r²SCAN+rVV10 run on HfSe3 (P21/m), (10-1) surface, ending in Se over 2 Se, from the bulk band edges finished: ionization potential = 5.33 eV
DFT-r2SCAN run on monoclinic LaTiF7 (P21/c), (10-1) facet, La-terminated, with 2 F beneath, from the bulk band edges finished: ionization potential = 9.64 eV
DFT-HSE06 run on rhombohedral HfV2MoO6 (R3), (11-20) facet, O-terminated, with O, O and HfV2Mo beneath, from the bulk band edges finished: ionization potential = 5.05 eV
DFT-HSE06 run on orthorhombic BiCuSF2 (Cmcm), (130) facet, S-terminated, with Bi beneath, from the bulk band edges finished: ionization potential = 6.23 eV
DFT-HSE06 run on AgCuInGaTe4 (I-4), (101) surface, ending in Cu over Te, from the bulk band edges finished: ionization potential = 5.28 eV
DFT-HSE06 run on hexagonal LiEu4(CN2)3I3 (P63/mmc), (11-21) facet, N-terminated, with I, Eu, N, LiC2 (out of LiC3), N, Eu, I, N and Eu2I beneath, from the bulk band edges finished: ionization potential = 3.56 eV
DFT-HSE06 run on monoclinic ordered Mg0.5Cd0.5Te (Cm), (010) facet, MgCdTe2-terminated, with MgCdTe2 beneath, from the bulk band edges finished: ionization potential = 6.06 eV
r²SCAN+U run on Mo8O23 (P2/c), (010) surface, ending in half a plane of O over 4 Mo, from the bulk band edges finished: ionization potential = 6.35 eV